Computed values

compound & symmetry & case & functional & remark & result & lab value \\
\hline
Ca$_2$Au$_4$Zn$_3$ & Cmcm & (001) slab & r²SCAN & on (001), next to Au & barrier to splitting gaseous H2 in r2SCAN 0.437 eV; barrier to splitting adsorbed H2 in r2SCAN 0.52 eV; transition-state energy for splitting H2 in r2SCAN 0.44 eV; energy of H2's fragments side by side in r2SCAN -0.13 eV & - \\
Ca$_3$Cu$_2$Zn$_2$P$_4$ & P-3m1 & - & r2SCAN+rVV10 & - & formation energy -0.93 eV/atom & - \\
SrIn$_2$As$_2$ & P6$_3$/mmc & neutral V$_{\mathrm{In}}$ defect, In-rich & r2SCAN+rVV10 & - & formation energy 2.46 eV & - \\
Ag$_2$In$_2$Te$_3$S & C2 & - & r²SCAN & - & density 5.68 g/cm³; energy above competing phases 16 meV/atom; cohesive energy 2.95 eV/atom & - \\
La3Pt2Cu & Cmcm & element: Pt & r2SCAN, with a core hole & - & mean Pt 4f7/2 binding energy with a core hole 71.88 eV; range of the Pt 4f7/2 binding energies over the sites 0.00 eV & - \\
ZnZr8N4 & I4/m & interstitial B & r²SCAN & - & binding energy of one added B atom 0.46 eV; volume that one added B atom takes up 5.8 Å³; change of the cell's net moment with one B atom added 0.00 μB & - \\
ThUCu$_4$Si$_4$ & P4/mmm & - & r²SCAN & the magnetic order is undecided & largest atomic moment 2.43 μB; magnetisation 0.00 T; size of the spin polarisation at Fermi level 0.00 %; lead of parallel spins over the best other order 0.0 meV per magnetic atom & - \\
hexagonal close-packed aluminum & - & (0001) slab & r²SCAN & - & work function 4.05 eV & Al (phase not stated): work function 4.2 eV (average over surfaces) \\
MgHgSi$_2$As$_4$ & I-4 & Ge$_{\mathrm{As}}$ defect & r2SCAN, against HSE06's band edges & - & defect's donor level, below the conduction-band bottom 1.38 eV; defect's deepest level, from the nearer band edge 0.55 eV; defect's acceptor level, above the valence-band top 0.55 eV; defect's classical barrier to capture 0.58 eV; peak energy of the acceptor's emission 0.71 eV & - \\
CoSi$_{15}$(CN$_2$)$_8$N$_{16}$ & P1 & - & r²SCAN & - & volume 13.1 Å³/atom & - \\
KNF$_5$ & P-1 & - & HSE06 & - & calculated least direct gap 4.53 eV & - \\
Ag$_2$ZnSnSe$_2$S$_2$ & C2 & - & HSE06 & - & calculated least direct gap 1.03 eV; calculated band gap with spin-orbit coupling 1.00 eV & - \\
Mg2ZnSe2S & Cmc21 & - & HSE06 & - & calculated band gap 3.54 eV & - \\
monocalcium aluminate (CaAl$_2$O$_4$) & P2$_1$/m & - & r2SCAN+U, scaled to measurement & - & energy of Mn²⁺'s emission from r2SCAN+U 1.82 eV & - \\
Cu$_{16}$Fe$_7$InSn$_8$Se$_{32}$ & I-42m & - & r²SCAN & - & bulk modulus 63 GPa & - \\
BaCd2P2 & P-3m1 & - & r²SCAN & - & volume 25.8 Å³/atom & - \\